First-principles data

Sc3RhPdPtGa3 (space group P-6) by DFT (r2SCAN) => wavelength at the reflectance minimum 460 nm, R at the reflectance dip 44 %
Sr2AgZnN (space group P21/m) by DFT (r2SCAN) => wavelength at the reflectance minimum 600 nm, R at the reflectance dip 30 %
Zr4PdPt3 (space group Pm) by DFT (r2SCAN) => wavelength at the reflectance minimum 410 nm, R at the reflectance dip 40 %
Ti3Rh4Ga (space group Pmma) by DFT (r2SCAN) => wavelength at the reflectance minimum 630 nm, R at the reflectance dip 46 %
NdMgNi4H7 (space group F-43m) by DFT (r2SCAN) => wavelength at the reflectance minimum 520 nm, R at the reflectance dip 28 %
ordered Ta0.5Nb0.5 (space group Pm-3m) by DFT (r2SCAN) => wavelength at the reflectance minimum 570 nm, R at the reflectance dip 43 %
LaPdGaN (space group P4/nmm) by DFT (r2SCAN) => wavelength at the reflectance minimum 470 nm, R at the reflectance dip 26 %
CaLa3Au4 (space group I4/mmm) by DFT (r2SCAN) => wavelength at the reflectance minimum 400 nm, R at the reflectance dip 22 %
MgNi2Ga5 (space group Immm) by DFT (r2SCAN) => wavelength at the reflectance minimum 460 nm, R at the reflectance dip 54 %
TiVCr (space group I4mm) by DFT (r2SCAN) => wavelength at the reflectance minimum 490 nm, R at the reflectance dip 50 %
NiZnSb2 (space group P-3m1) by DFT (r2SCAN) => wavelength at the reflectance minimum 440 nm, R at the reflectance dip 52 %
Ti6VRh5 (space group Cmmm) by DFT (r2SCAN) => wavelength at the reflectance minimum 440 nm, R at the reflectance dip 44 %
ScRh2Pt (space group P4/mmm) by DFT (r2SCAN) => wavelength at the reflectance minimum 510 nm, R at the reflectance dip 46 %
Rh2CuAl8 (space group C2/m) by DFT (r2SCAN) => wavelength at the reflectance minimum 740 nm, R at the reflectance dip 54 %
LaRh2GaSn (space group P4/nmm) by DFT (r2SCAN) => wavelength at the reflectance minimum 700 nm, R at the reflectance dip 46 %
Y3AlN (space group Pm-3m) by DFT (r2SCAN) => wavelength at the reflectance minimum 500 nm, R at the reflectance dip 49 %
Mg2CuSi2 (space group C2/m) by DFT (r2SCAN) => wavelength at the reflectance minimum 640 nm, R at the reflectance dip 45 %
Nb2Ni3Zn (space group Fmmm) by DFT (r2SCAN) => wavelength at the reflectance minimum 610 nm, R at the reflectance dip 56 %
NaTl (sodium thallide) (space group Fd-3m) by DFT (r2SCAN) => wavelength at the reflectance minimum 470 nm, R at the reflectance dip 61 %
YMg11Cu (space group C2/m) by DFT (r2SCAN) => wavelength at the reflectance minimum 720 nm, R at the reflectance dip 73 %
Fe3Al2Si (space group P63/mmc) by DFT (r2SCAN) => wavelength at the reflectance minimum 610 nm, R at the reflectance dip 50 %
La4Zn3 (space group R-3m) by DFT (r2SCAN) => wavelength at the reflectance minimum 640 nm, R at the reflectance dip 58 %
SrPd4Ag2 (space group I4/mmm) by DFT (r2SCAN) => wavelength at the reflectance minimum 460 nm, R at the reflectance dip 42 %
Co2Ni (space group Immm) by DFT (r2SCAN) => wavelength at the reflectance minimum 530 nm, R at the reflectance dip 59 %